Relaxed structures from a DFT study of these cases:
- a Ga vacancy near the interface of amorphous SiO2 on amorphous InGaZnO4
- a Ga vacancy with added 2 H near the interface of amorphous SiO2 on amorphous InGaZnO4

They can include metastable forms and reference structures, such as a clean host or a free molecule. Learned potentials proposed many of the starting structures, and made any amorphous part.

A periodic cell (Ga19H2In20O150Si35Zn20, charge +5, net moment 2 μB), relaxed in r2SCAN:
246
Lattice="11 0 0 0 11 0 0 0 26.3236" pbc="T T T"
Si 9.316 10.121 0.085
O 7.626 10.012 0.196
O 6.751 1.926 0.423
O 4.652 10.293 0.357
O 9.776 0.577 0.518
O 1.574 7.484 0.543
Zn 8.853 2.181 0.623
O 4.676 3.774 0.59
Zn 0.489 5.808 0.562
O 2.078 2.566 0.713
Ga 6.298 0.194 0.764
O 1.949 10.421 0.801
In 5.481 5.817 0.906
O 9.591 6.003 1.006
O 10.021 9.063 1.132
O 6.77 7.45 1.162
Ga 0.883 8.842 1.835
Zn 3.042 3.945 1.874
In 8.738 7.58 1.979
In 1.79 1.07 2.143
O 1.087 4.813 2.246
O 9.173 3.161 2.251
Zn 4.491 9.543 2.44
O 6.097 10.96 2.563
O 4.363 5.494 2.671
O 2.523 8.552 2.855
Ga 10.744 3.709 2.959
O 10.819 7.575 3.13
O 3.429 0.025 3.23
O 6.111 2.999 3.247
O 0.649 10.419 3.151
O 3.207 2.637 3.318
Zn 7.911 2.502 3.49
O 0.619 2.198 3.621
Zn 3.6 7.092 3.574
In 4.959 1.362 3.825
Ga 5.603 4.655 3.806
O 8.151 8.625 3.776
O 7.115 5.741 3.947
Zn 0.792 6.052 3.858
O 5.052 8.384 3.98
Zn 7.3 10.357 3.984
Ga 2.191 9.963 4.153
O 8.522 0.862 4.346
O 10.309 4.663 4.572
Zn 6.681 7.516 4.615
In 10.64 0.635 4.723
O 2.425 6.253 4.901
In 9.942 8.262 4.908
Ga 2.408 2.318 4.957
O 5.897 0.071 5.384
O 1.835 0.612 5.433
O 4.883 4.834 5.501
In 8.395 5.114 5.487
O 4.24 2.146 5.742
O 2.74 9.087 5.682
O 7.317 3.298 5.802
Zn 4.875 9.268 5.798
O 10.837 9.844 5.827
O 1.853 3.64 6.171
Ga 3.157 5.023 6.178
O 0.24 7.008 6.176
O 8.633 7.135 6.186
Zn 10.871 3.723 6.287
In 7.902 1.283 6.412
O 10.091 1.934 6.354
Ga 1.963 7.583 6.435
O 6.13 7.894 6.604
Ga 5.609 3.563 6.721
Ga 4.659 0.83 7.009
O 8.259 10.283 7.002
In 2.057 10.509 7.284
O 9.39 4.83 7.444
O 3.21 6.486 7.36
Ga 7.617 8.608 7.512
Ga 10.116 6.665 7.625
Zn 10.078 9.882 7.646
O 4.366 10.102 7.568
O 6.023 1.863 7.689
O 3.961 3.981 7.795
Zn 5.258 6.67 7.848
O 6.447 4.871 8.019
O 3.045 1.198 8.161
O 1.645 8.595 8.161
Zn 10.424 1.667 8.28
Ga 2.528 2.934 8.334
O 0.378 0.022 8.498
O 8.409 2.083 8.499
O 9.324 8.159 8.468
Ga 8.036 4.006 8.623
O 0.713 3.153 8.693
O 0.464 6.103 8.875
O 6.941 9.011 9.239
In 2.423 6.968 9.346
Ga 6.762 1.576 9.437
O 4.546 7.59 9.467
Zn 4.943 4.149 9.592
Ga 0.127 4.55 9.74
In 4.941 9.63 9.659
Zn 1.002 9.555 9.938
O 9.325 4.117 10.086
O 5.471 0.577 10.233
O 3.24 2.995 10.186
O 6.675 3.31 10.174
H 9.297 3.2 10.436
O 3.719 5.511 10.45
In 8.548 8.877 10.505
O 2.88 10.063 10.547
In 3.102 1.052 10.708
O 10.278 9.979 10.739
O 1.61 7.905 11.12
O 6.6 6.32 11.161
O 8.697 1.423 11.291
H 8.886 6.288 11.328
Ga 4.727 6.854 11.315
O 0.823 4.862 11.406
O 9.306 7.141 11.518
Ga 10.355 0.59 11.629
Zn 2.755 4.261 11.555
O 1.044 1.325 11.718
O 4.777 8.652 11.893
In 7.468 2.859 12.186
O 6.708 5.434 12.197
O 7.949 4.975 12.305
In 0.312 6.862 12.373
O 7.609 9.351 12.403
In 2.778 9.002 12.683
O 3.514 0.907 12.816
O 5.519 2.732 12.865
O 4.403 6.125 13.036
Zn 7.987 0.175 13.165
Zn 0.537 4.025 13.189
O 6.013 0.111 13.403
Zn 8.525 7.908 13.44
Ga 5.837 9.19 13.353
O 9.936 10.931 13.371
Si 4.931 1.319 13.529
O 2.507 4.388 13.484
O 10.391 8.304 13.645
O 10.355 5.471 13.655
O 2.053 7.101 13.693
In 1.619 1.231 13.829
O 1.327 10.108 13.809
O 10.829 2.474 13.939
Si 3.091 5.889 13.932
O 8.167 2.035 14.014
Si 10.763 9.766 14.176
O 6.716 7.788 14.276
O 4.159 9.306 14.397
Si 9.484 2.454 14.895
In 5.101 3.802 14.857
O 6.52 5.146 14.933
O 4.578 1.852 15.011
Si 9.782 5.423 15.175
O 8.627 6.567 15.304
O 9.201 3.945 15.45
Si 6.972 6.601 15.392
O 3.6 5.586 15.487
O 2.028 1.898 15.723
O 10.311 9.909 15.715
Si 4.109 9.668 16.008
O 9.792 1.449 16.109
O 0.014 5.697 16.154
O 5.442 10.51 16.306
O 2.79 10.506 16.415
O 7.902 10.765 16.563
Si 9.5 10.952 16.666
O 6.493 7.055 16.851
O 4.194 8.347 16.918
Si 2.444 0.986 17.011
O 4.487 3.807 16.987
Si 3.535 5.163 17.099
Si 6.517 0.196 17.282
O 6.264 1.815 17.334
O 2.039 4.876 17.568
Si 0.524 5.499 17.665
Si 5.232 7.461 17.791
O 3.695 1.521 17.894
O 1.213 0.988 18.035
Si 4.942 2.523 17.958
O 4.346 6.128 18.08
O 9.967 10.731 18.181
O 0.569 6.977 18.299
O 10.559 4.521 18.501
O 6.419 10.679 18.806
Si 10.951 0.719 19.007
O 5.815 8.149 19.13
O 10.086 2.054 19.276
O 5.271 3.126 19.401
O 2.575 8.049 19.628
Si 10.332 3.558 19.788
Si 1.1 7.388 19.759
Si 5.84 9.616 19.877
O 4.295 9.913 20.26
O 0.463 0.075 20.38
O 3.106 4.152 20.426
O 0.129 8.461 20.474
O 1.21 6.049 20.648
O 0.657 3.51 20.703
Si 4.671 3.898 20.688
O 9.09 4.086 20.702
O 5.339 5.361 20.886
Si 3.315 8.787 20.872
Si 1.735 4.61 21.132
O 6.638 9.696 21.275
Si 0.633 9.767 21.307
O 4.094 7.649 21.733
O 2.177 9.53 21.748
O 4.897 3.017 22.018
Si 5.059 6.407 22.09
Si 8.788 3.955 22.283
O 6.509 6.989 22.468
O 7.482 3.062 22.558
O 10.784 9.956 22.648
O 1.923 4.71 22.731
O 6.011 0.83 22.8
O 8.95 8.065 22.837
Si 6.681 10.36 22.775
Si 6.052 2.421 22.976
O 10.116 3.373 23.008
O 8.574 5.41 23.045
O 8.262 10.609 23.077
Si 7.912 6.901 23.211
O 4.404 5.559 23.341
Si 9.425 9.536 23.365
Si 2.961 5.044 23.908
O 6.022 9.439 23.924
O 5.73 2.828 24.523
Si 10.609 3.406 24.542
O 0.775 2.32 24.762
O 3.01 3.677 24.801
O 2.417 6.308 24.79
O 7.658 6.964 24.832
O 9.697 9.531 24.96
O 10.935 4.912 25.147
O 2.874 9.078 25.126
O 3.028 0.912 25.219
Si 2.261 2.365 25.419
O 9.217 3.19 25.395
In 8.733 5.302 25.614
In 6.28 8.428 25.649
Si 2.795 7.56 25.745
Si 3.106 10.457 25.968
Si 5.953 3.216 26.066
O 4.357 7.311 26.248
O 6.901 4.551 26.252

A periodic cell (Ga19H2In20O150Si35Zn20, charge +5, net moment 2 μB), relaxed in r2SCAN:
246
Lattice="11 0 0 0 11 0 0 0 26.3236" pbc="T T T"
Si 9.328 10.111 0.049
O 7.641 10.004 0.152
O 4.686 10.281 0.33
O 6.778 1.931 0.384
O 9.768 0.585 0.459
O 1.59 7.485 0.543
O 4.697 3.779 0.6
Zn 0.518 5.806 0.579
Ga 6.324 0.202 0.723
Zn 8.862 2.189 0.677
O 2.138 2.554 0.742
O 1.994 10.424 0.82
In 5.502 5.817 0.914
O 9.615 6.012 0.982
O 10.045 9.091 1.127
O 6.787 7.455 1.16
Ga 0.936 8.84 1.844
Zn 3.092 3.932 1.926
In 8.768 7.588 1.952
In 1.874 1.068 2.183
O 1.137 4.808 2.241
O 9.206 3.177 2.281
Zn 4.566 9.548 2.438
O 6.145 10.948 2.514
O 4.423 5.487 2.698
O 2.604 8.54 2.845
Ga 10.802 3.699 2.968
O 10.901 7.568 3.106
O 6.162 2.972 3.227
O 0.724 10.391 3.173
O 3.503 0.031 3.256
O 3.287 2.653 3.406
O 0.676 2.189 3.607
Zn 7.976 2.559 3.592
Zn 3.688 7.101 3.6
O 8.225 8.604 3.744
Ga 5.665 4.622 3.811
In 5.064 1.327 3.893
Zn 0.865 6.045 3.865
Zn 7.424 10.359 3.871
O 7.155 5.737 3.981
O 5.111 8.417 3.992
Ga 2.278 9.935 4.151
O 8.635 0.857 4.302
O 10.381 4.669 4.572
Zn 6.73 7.531 4.613
In 10.719 0.634 4.731
O 2.514 6.214 4.906
In 10.024 8.262 4.881
Ga 2.528 2.282 5.047
O 6.154 0.035 5.291
O 1.868 0.6 5.459
O 4.946 4.729 5.513
In 8.453 5.142 5.521
O 7.43 3.271 5.716
O 2.83 9.087 5.684
O 4.298 2.02 5.827
Zn 5.018 9.4 5.81
O 10.836 9.848 5.853
O 0.335 7.009 6.141
Ga 3.255 5.006 6.198
O 8.694 7.183 6.173
O 1.94 3.608 6.297
Zn 10.909 3.714 6.279
In 7.941 1.233 6.367
O 10.157 1.917 6.356
Ga 2.066 7.569 6.42
O 6.18 7.935 6.581
Ga 5.783 3.595 6.775
O 8.296 10.344 7.222
Ga 4.652 0.985 7.342
In 2.132 10.502 7.284
O 9.525 4.847 7.409
O 3.319 6.472 7.356
Ga 7.714 8.572 7.484
Ga 10.252 6.654 7.614
O 4.42 10.188 7.579
O 6.2 1.9 7.692
Zn 10.143 9.893 7.69
O 4.086 3.934 7.878
O 6.633 4.962 7.899
Zn 5.381 6.712 7.896
O 1.72 8.584 8.133
O 2.998 1.26 8.273
Zn 10.491 1.68 8.287
Ga 2.503 3.034 8.338
O 9.448 8.127 8.446
O 0.464 0.034 8.523
O 8.593 2.24 8.556
Ga 8.123 4.109 8.696
O 0.695 3.185 8.808
O 0.607 6.081 8.862
O 6.973 8.764 9.215
In 2.511 6.963 9.323
Ga 7.085 1.507 9.49
O 4.567 7.606 9.497
Zn 4.922 3.968 9.719
In 5.041 9.636 9.694
Ga 0.077 4.605 9.794
Zn 1.032 9.52 9.899
O 5.662 0.553 10.07
O 6.726 3.3 10.109
O 9.225 4.709 10.138
O 3.157 3.02 10.252
O 3.807 5.49 10.489
In 8.594 8.659 10.468
O 2.902 10.094 10.534
H 9.115 5.608 10.638
In 2.81 1.082 10.706
O 10.272 9.884 10.689
O 1.672 7.921 11.076
O 8.461 1.205 11.202
Ga 4.714 6.876 11.367
O 0.763 4.908 11.488
O 9.294 6.938 11.483
Ga 10.223 0.496 11.55
Zn 2.733 4.334 11.592
O 6.651 6.682 11.58
O 0.876 1.305 11.711
O 6.765 5.353 11.672
O 4.725 8.666 11.922
In 7.423 2.835 12.098
In 0.26 6.963 12.243
O 7.51 9.312 12.297
O 7.678 4.953 12.577
O 5.443 2.727 12.741
In 2.746 9.05 12.675
O 3.396 0.925 12.799
Zn 7.862 0.129 13.007
H 9.356 5.376 13.114
O 4.365 6.112 13.081
Zn 8.417 7.822 13.21
O 5.903 0.102 13.341
Zn 0.55 4.047 13.256
O 9.823 10.898 13.315
Ga 5.794 9.184 13.381
Si 4.847 1.342 13.462
O 2.456 4.416 13.525
O 1.958 7.099 13.643
O 10.273 8.246 13.624
O 10.114 5.449 13.731
In 1.49 1.201 13.839
O 1.207 10.076 13.755
O 8.09 2.019 13.918
O 10.71 2.53 13.904
Si 3.026 5.93 13.958
Si 10.64 9.725 14.128
O 6.773 7.848 14.323
O 4.101 9.26 14.418
In 5.091 3.835 14.772
O 4.582 1.902 14.946
Si 9.371 2.412 14.852
O 6.438 5.234 14.973
Si 9.612 5.351 15.372
O 9.025 3.871 15.491
O 3.504 5.677 15.514
Si 6.914 6.672 15.466
O 8.558 6.53 15.577
O 1.895 1.957 15.663
O 10.21 9.867 15.671
O 9.698 1.394 16.04
Si 4.015 9.696 16.014
O 10.997 5.529 16.13
O 5.366 10.517 16.293
O 2.703 10.577 16.329
O 7.827 10.72 16.6
Si 9.424 10.909 16.642
Si 2.353 1.063 16.931
O 4.502 3.854 16.928
O 6.348 7.159 16.873
O 4.043 8.421 16.995
Si 3.502 5.165 17.086
Si 6.44 0.188 17.282
O 6.221 1.81 17.309
O 2.027 4.776 17.568
Si 0.525 5.404 17.667
O 3.626 1.584 17.8
Si 5.091 7.513 17.831
Si 4.898 2.546 17.895
O 1.161 1.037 18.003
O 4.248 6.149 18.097
O 9.946 10.712 18.14
O 0.576 6.901 18.254
O 10.532 4.463 18.509
O 6.302 10.691 18.811
Si 10.928 0.698 18.973
O 5.699 8.165 19.176
O 10.039 2.008 19.309
O 5.214 3.132 19.351
O 2.541 8.017 19.63
Si 1.07 7.344 19.728
Si 10.306 3.509 19.811
Si 5.75 9.639 19.903
O 0.469 0.018 20.317
O 4.211 9.927 20.32
O 3.076 4.13 20.445
O 0.076 8.413 20.418
O 1.167 6.01 20.629
O 0.633 3.472 20.722
Si 4.648 3.883 20.662
O 9.078 4.064 20.73
O 5.31 5.35 20.858
Si 3.258 8.757 20.892
Si 1.704 4.584 21.143
Si 0.575 9.72 21.26
O 6.585 9.718 21.279
O 4.062 7.625 21.738
O 2.093 9.449 21.767
O 4.91 2.999 21.985
Si 5.037 6.386 22.072
Si 8.781 3.927 22.31
O 6.493 6.955 22.444
O 7.484 3.024 22.582
O 10.7 9.957 22.575
O 1.892 4.704 22.743
O 5.97 0.819 22.848
O 8.925 8.037 22.822
Si 6.625 10.344 22.793
Si 6.034 2.413 22.981
O 10.108 3.345 23.04
O 8.558 5.383 23.076
O 8.202 10.573 23.122
Si 7.885 6.879 23.205
O 4.39 5.532 23.322
Si 9.387 9.512 23.349
Si 2.95 5.037 23.906
O 5.951 9.4 23.912
O 5.705 2.857 24.515
Si 10.633 3.389 24.561
O 0.797 2.31 24.798
O 3.011 3.679 24.811
O 2.417 6.309 24.785
O 7.634 6.964 24.824
O 9.724 9.502 24.935
O 10.955 4.91 25.142
O 2.882 9.076 25.128
O 3.052 0.91 25.222
Si 2.29 2.36 25.444
O 9.266 3.207 25.46
In 8.738 5.317 25.597
In 6.26 8.428 25.649
Si 2.806 7.557 25.742
Si 3.133 10.453 25.967
Si 5.963 3.226 26.058
O 6.918 4.555 26.242
O 4.364 7.296 26.247

A periodic cell (Ga19H2In20O150Si35Zn20, charge +5, net moment 2 μB), relaxed in r2SCAN:
246
Lattice="11 0 0 0 11 0 0 0 26.3236" pbc="T T T"
O 7.684 9.966 0.145
Si 9.376 10.072 0.066
O 4.717 10.231 0.297
O 6.791 1.886 0.374
O 9.822 0.527 0.519
Zn 8.905 2.136 0.597
O 4.717 3.744 0.581
Zn 0.529 5.744 0.558
O 1.607 7.427 0.552
Ga 6.348 0.151 0.71
O 2.157 2.478 0.724
O 2.033 10.352 0.81
In 5.519 5.787 0.927
O 9.628 5.96 0.993
O 10.069 9.013 1.125
O 6.77 7.449 1.173
Zn 3.112 3.862 1.888
In 8.76 7.537 1.931
Ga 0.947 8.755 1.855
In 1.893 0.976 2.157
O 9.255 3.1 2.236
O 1.163 4.724 2.219
Zn 4.596 9.454 2.458
O 6.154 10.872 2.501
O 4.406 5.425 2.691
O 2.648 8.47 2.843
Ga 10.85 3.586 2.94
O 10.93 7.501 3.126
O 6.168 2.893 3.203
O 0.744 10.316 3.161
O 3.52 10.944 3.273
Zn 7.975 2.394 3.437
O 3.317 2.589 3.387
O 0.729 2.093 3.616
Zn 3.697 7.027 3.636
O 8.228 8.536 3.739
Ga 5.655 4.545 3.781
Zn 0.886 5.956 3.818
In 5.061 1.262 3.874
O 7.154 5.634 3.894
Zn 7.432 10.285 3.872
O 5.16 8.307 4.048
Ga 2.279 9.85 4.153
O 8.648 0.782 4.282
O 10.462 4.532 4.559
In 10.722 0.536 4.733
Zn 6.81 7.409 4.666
O 2.479 6.173 4.937
In 9.978 8.131 4.897
Ga 2.492 2.228 4.998
In 8.52 4.914 5.337
O 6.141 10.989 5.271
O 1.889 0.531 5.457
O 4.955 4.717 5.501
O 7.361 3.168 5.706
O 2.788 8.983 5.698
Zn 5.012 9.403 5.733
O 4.303 1.994 5.829
O 10.874 9.719 5.829
O 8.622 6.899 6.031
Ga 3.259 4.97 6.206
O 0.223 6.887 6.203
O 10.167 1.845 6.343
O 1.952 3.553 6.272
In 7.938 1.187 6.364
Zn 10.932 3.642 6.363
Ga 1.915 7.517 6.432
Ga 5.676 3.411 6.681
O 6.188 7.926 6.674
O 8.34 10.253 7.039
Ga 4.577 0.906 7.35
In 2.083 10.428 7.275
O 9.441 4.69 7.428
H 6.963 5.547 7.438
O 3.144 6.423 7.414
Ga 10.039 6.534 7.61
O 4.356 10.105 7.575
O 6.128 1.789 7.704
Ga 7.544 8.735 7.66
Zn 10.133 9.751 7.659
O 4.073 3.903 7.832
Zn 4.841 7.322 7.807
O 6.696 4.755 7.929
O 1.599 8.531 8.148
O 2.935 1.221 8.271
Zn 10.466 1.604 8.294
Ga 2.458 3.012 8.294
O 9.192 8.033 8.421
O 8.502 1.95 8.49
O 0.411 10.948 8.496
O 0.645 3.181 8.734
Ga 8.207 3.836 8.751
O 0.35 6.049 8.955
O 6.882 9.162 9.34
In 2.275 6.899 9.398
Ga 6.943 1.416 9.539
O 4.308 7.764 9.56
Zn 4.875 3.985 9.689
Ga 10.909 4.506 9.87
Zn 0.972 9.561 9.944
In 4.876 9.727 9.891
O 6.655 3.243 10.02
O 5.382 0.678 10.148
O 3.09 3.086 10.191
O 9.188 4.085 10.305
O 3.767 5.535 10.463
In 8.482 8.684 10.571
In 2.812 1.154 10.696
O 10.189 9.91 10.674
O 2.794 10.152 10.67
O 1.587 7.967 11.104
O 8.374 1.18 11.188
O 6.983 5.565 11.249
O 6.596 6.865 11.231
Ga 4.679 6.892 11.373
Ga 10.178 0.523 11.534
O 0.743 4.972 11.477
Zn 2.689 4.367 11.569
O 0.823 1.379 11.689
O 9.215 7.114 11.7
In 7.68 3.072 11.912
O 4.699 8.68 11.983
In 0.194 7.025 12.28
O 7.482 5.215 12.43
O 7.476 9.433 12.396
O 5.64 2.854 12.708
In 2.709 9.065 12.725
O 3.427 1.192 12.753
Zn 7.824 0.301 13.019
H 9.304 5.567 13.104
O 4.413 6.047 13.074
Zn 0.493 4.123 13.203
O 9.816 10.975 13.322
O 5.874 0.21 13.354
Si 4.913 1.524 13.396
Zn 8.464 8.014 13.358
Ga 5.792 9.278 13.423
O 2.424 4.447 13.503
O 2.011 7.127 13.615
O 10.063 5.518 13.727
O 10.36 8.345 13.741
In 1.541 1.328 13.803
O 8.2 2.227 13.804
O 1.246 10.214 13.768
Si 3.042 5.928 13.94
O 10.812 2.627 14.04
Si 10.683 9.854 14.159
O 6.783 7.975 14.416
O 4.091 9.332 14.44
In 5.218 4.002 14.655
O 4.617 2.09 14.884
Si 9.394 2.537 14.873
O 6.576 5.343 15.012
Si 9.638 5.456 15.391
O 9.05 3.981 15.547
O 3.554 5.705 15.487
Si 6.983 6.789 15.531
O 8.633 6.675 15.634
O 2.032 2.002 15.67
O 10.292 10.025 15.705
Si 4.042 9.746 16.04
O 9.6 1.5 16.069
O 0.056 5.605 16.099
O 5.382 10.594 16.284
O 2.731 10.612 16.405
O 7.848 10.711 16.629
Si 9.429 0.001 16.667
O 4.591 3.906 16.897
Si 2.423 1.111 16.975
O 6.408 7.211 16.954
O 4.1 8.468 17.01
Si 3.558 5.181 17.058
Si 6.465 0.215 17.297
O 6.287 1.841 17.313
O 2.078 4.777 17.519
Si 0.595 5.447 17.633
O 3.694 1.65 17.822
Si 4.977 2.615 17.876
Si 5.116 7.546 17.87
O 1.189 1.14 17.998
O 4.261 6.183 18.084
O 0.693 6.936 18.233
O 9.968 10.803 18.158
O 10.579 4.53 18.48
O 6.301 10.708 18.82
Si 10.962 0.775 18.984
O 5.693 8.188 19.233
O 10.067 2.08 19.311
O 5.295 3.204 19.332
Si 1.151 7.382 19.717
O 2.621 8.063 19.654
Si 10.346 3.587 19.789
Si 5.78 9.668 19.94
O 0.522 0.071 20.308
O 3.128 4.148 20.417
O 0.137 8.456 20.374
O 4.259 9.972 20.407
Si 4.702 3.922 20.65
O 1.239 6.055 20.629
O 0.681 3.524 20.683
O 9.125 4.144 20.713
O 5.335 5.397 20.874
Si 3.3 8.79 20.945
Si 1.763 4.615 21.123
Si 0.605 9.757 21.242
O 6.653 9.738 21.292
O 4.079 7.649 21.804
O 2.11 9.482 21.787
O 4.963 3.021 21.962
Si 5.059 6.404 22.111
Si 8.827 3.952 22.289
O 7.536 3.031 22.535
O 6.514 6.973 22.492
O 10.699 9.981 22.536
O 1.944 4.697 22.722
O 6.009 0.837 22.841
O 8.951 8.045 22.844
Si 6.661 10.359 22.811
Si 6.088 2.432 22.959
O 10.161 3.365 22.999
O 8.584 5.388 23.084
Si 7.917 6.884 23.234
O 8.231 10.582 23.174
O 4.423 5.519 23.346
Si 9.422 9.521 23.363
Si 2.982 4.995 23.91
O 5.97 9.418 23.923
O 5.772 2.879 24.495
Si 10.641 3.368 24.539
O 0.795 2.273 24.786
O 3.028 3.616 24.788
O 2.436 6.246 24.807
O 7.673 6.952 24.855
O 9.799 9.507 24.938
O 10.969 4.869 25.149
O 2.898 9.014 25.113
O 3.053 0.849 25.194
Si 2.294 2.301 25.42
O 9.235 3.147 25.368
In 8.769 5.265 25.595
In 6.266 8.406 25.646
Si 2.821 7.504 25.749
Si 3.158 10.395 25.945
Si 5.997 3.199 26.054
O 6.951 4.524 26.284
O 4.381 7.257 26.25

A periodic cell (Ga19H2In20O150Si35Zn20, charge +5, net moment 2 μB), relaxed in r2SCAN:
246
Lattice="11 0 0 0 11 0 0 0 26.3236" pbc="T T T"
Si 9.363 10.071 0.083
O 7.673 9.973 0.164
O 4.721 10.226 0.273
O 6.792 1.885 0.418
O 9.826 0.527 0.514
Zn 8.904 2.131 0.601
O 4.715 3.747 0.594
Zn 0.519 5.75 0.566
O 1.595 7.433 0.552
Ga 6.334 0.147 0.728
O 2.139 2.481 0.716
O 2.037 10.354 0.807
In 5.509 5.795 0.932
O 9.618 5.966 0.987
O 10.053 9.018 1.147
O 6.763 7.452 1.168
Zn 3.087 3.87 1.873
In 8.745 7.535 1.939
Ga 0.923 8.755 1.863
In 1.872 0.978 2.15
O 9.23 3.102 2.239
O 1.135 4.726 2.229
Zn 4.562 9.44 2.479
O 6.115 10.859 2.514
O 4.365 5.432 2.68
Ga 10.82 3.591 2.949
O 2.607 8.466 2.861
O 10.888 7.498 3.134
O 0.713 10.329 3.148
O 6.123 2.9 3.202
O 3.26 2.565 3.341
O 3.487 10.927 3.279
Zn 7.929 2.396 3.414
O 0.694 2.094 3.629
Zn 3.651 7.017 3.649
O 8.19 8.537 3.743
Ga 5.612 4.555 3.775
Zn 0.841 5.957 3.833
In 5.013 1.265 3.852
O 7.12 5.628 3.887
Zn 7.38 10.279 3.904
O 5.13 8.281 4.059
Ga 2.23 9.856 4.169
O 8.598 0.787 4.268
O 10.431 4.524 4.572
In 10.673 0.536 4.729
Zn 6.789 7.4 4.684
In 9.931 8.133 4.904
Ga 2.42 2.238 4.958
O 2.427 6.181 4.954
In 8.488 4.9 5.326
O 6.059 10.996 5.288
O 1.856 0.529 5.45
O 4.893 4.748 5.486
O 7.31 3.165 5.706
O 2.752 8.976 5.709
Zn 4.953 9.371 5.736
O 4.244 2.038 5.771
O 10.88 9.713 5.803
O 8.57 6.886 6.024
Ga 3.192 4.965 6.214
O 0.166 6.901 6.218
O 1.898 3.545 6.252
In 7.891 1.186 6.351
O 10.098 1.83 6.36
Zn 10.889 3.625 6.4
Ga 1.863 7.521 6.46
Ga 5.623 3.45 6.662
O 6.145 7.924 6.708
O 8.326 10.213 6.891
Ga 4.497 0.897 7.226
In 2.022 10.428 7.278
O 9.388 4.686 7.421
H 6.932 5.585 7.357
O 3.067 6.402 7.448
Ga 9.976 6.545 7.621
Zn 10.098 9.741 7.616
O 4.32 10.109 7.566
O 6.029 1.791 7.654
Ga 7.484 8.789 7.66
O 4.02 3.912 7.816
Zn 4.793 7.237 7.787
O 6.649 4.803 7.857
O 2.904 1.21 8.23
O 1.552 8.539 8.159
Zn 10.378 1.581 8.326
Ga 2.411 2.984 8.291
O 9.126 8.069 8.418
O 8.393 1.916 8.515
O 0.347 10.938 8.48
O 0.587 3.166 8.695
Ga 8.152 3.848 8.713
O 0.29 6.048 8.945
O 6.886 9.43 9.303
Ga 6.719 1.507 9.436
In 2.195 6.935 9.449
O 4.272 7.768 9.528
Zn 4.806 4.051 9.682
In 4.815 9.743 9.813
O 6.601 3.327 9.928
Ga 10.889 4.491 9.859
Zn 0.912 9.626 9.998
O 5.252 0.717 10.177
O 3.061 3.095 10.16
O 9.162 4.055 10.263
In 8.473 8.864 10.546
O 3.736 5.563 10.551
O 6.573 6.853 10.587
O 10.16 10.084 10.715
O 2.777 10.151 10.682
In 2.948 1.162 10.758
O 7.409 5.828 10.938
O 1.437 7.992 11.123
Ga 4.776 6.899 11.284
O 8.505 1.347 11.431
O 0.745 4.929 11.44
Zn 2.648 4.32 11.585
O 9.184 7.26 11.631
Ga 10.248 0.646 11.678
O 0.928 1.412 11.765
In 7.689 3.205 11.848
O 4.703 8.631 11.964
O 7.076 5.306 12.117
In 0.129 6.916 12.36
O 7.479 9.419 12.412
O 5.757 2.72 12.476
In 2.675 9.017 12.71
O 3.496 1.235 12.809
Zn 7.826 0.321 13.031
Zn 0.476 4.125 13.242
O 4.514 6.072 13.161
Zn 8.458 7.944 13.341
O 5.915 0.187 13.362
Si 5.016 1.58 13.351
Ga 5.775 9.275 13.401
O 9.786 10.996 13.417
O 2.441 4.416 13.506
O 2.117 7.059 13.515
O 10.216 5.508 13.719
H 5.313 5.751 13.675
O 10.337 8.355 13.76
O 1.238 10.209 13.765
In 1.61 1.343 13.855
O 10.724 2.571 13.974
Si 3.062 5.846 14.014
O 8.025 2.336 14.148
Si 10.682 9.856 14.195
O 6.722 7.869 14.329
O 4.101 9.354 14.414
O 4.868 2.131 14.85
O 6.395 5.297 14.87
Si 9.449 2.567 14.978
In 6.414 3.316 15.322
Si 9.764 5.501 15.277
O 8.618 6.621 15.495
Si 6.981 6.698 15.452
O 9.107 4.039 15.623
O 3.475 5.819 15.563
O 1.979 1.987 15.715
O 10.331 10.036 15.756
Si 4.071 9.766 16.014
O 9.698 1.548 16.184
O 0.087 5.663 16.159
O 5.409 10.64 16.26
O 2.755 10.598 16.409
O 7.887 10.805 16.616
Si 9.488 0.024 16.717
O 6.449 7.099 16.898
Si 2.4 1.093 16.98
O 4.653 3.925 16.965
O 4.198 8.479 16.96
Si 3.594 5.197 17.06
O 6.3 1.945 17.236
Si 6.488 0.26 17.264
O 2.124 4.778 17.577
Si 0.633 5.45 17.667
O 3.711 1.613 17.816
Si 5.185 7.538 17.824
Si 4.925 2.627 17.935
O 1.229 1.066 18.075
O 4.304 6.206 18.096
O 9.97 10.785 18.22
O 0.71 6.936 18.283
O 10.617 4.52 18.506
O 6.304 10.827 18.801
Si 10.984 0.752 19.044
O 5.809 8.252 19.135
O 10.092 2.069 19.339
O 5.318 3.107 19.405
O 2.653 8.08 19.649
Si 10.368 3.579 19.806
Si 1.194 7.381 19.75
Si 5.831 9.709 19.892
O 0.501 0.065 20.393
O 3.142 4.09 20.437
O 0.187 8.442 20.439
O 4.309 9.972 20.364
O 0.688 3.524 20.721
Si 4.709 3.875 20.698
O 9.133 4.138 20.718
O 1.315 6.054 20.659
O 5.344 5.353 20.884
Si 3.351 8.801 20.927
Si 1.789 4.598 21.142
O 6.706 9.775 21.243
Si 0.657 9.745 21.301
O 4.135 7.65 21.768
O 2.186 9.503 21.793
O 4.956 2.998 22.025
Si 5.085 6.392 22.101
Si 8.835 3.948 22.294
O 7.538 3.036 22.543
O 6.55 6.949 22.451
O 10.792 9.921 22.631
O 1.969 4.679 22.741
Si 6.721 10.351 22.783
O 6.054 0.821 22.863
O 8.975 8.03 22.851
Si 6.109 2.415 22.993
O 10.163 3.352 23.004
O 8.603 5.38 23.102
O 8.294 10.579 23.129
Si 7.93 6.878 23.233
O 4.44 5.537 23.354
Si 9.458 9.498 23.38
Si 3.005 4.996 23.922
O 6.043 9.38 23.876
O 5.8 2.859 24.529
Si 10.65 3.365 24.539
O 0.809 2.276 24.77
O 3.054 3.616 24.799
O 2.443 6.24 24.818
O 7.656 6.941 24.848
O 9.77 9.476 24.967
O 2.891 9.014 25.109
O 3.058 0.851 25.191
O 10.972 4.867 25.152
Si 2.302 2.303 25.415
O 9.249 3.15 25.38
In 8.76 5.266 25.593
In 6.264 8.415 25.639
Si 2.814 7.508 25.753
Si 3.156 10.396 25.939
Si 6.004 3.196 26.087
O 6.956 4.521 26.313
O 4.374 7.268 26.258
